{"formula": "RuIr3O8", "sg": "Cmmm", "xc": "GGA-PBEsol", "bulk modulus B [GPa]": 298}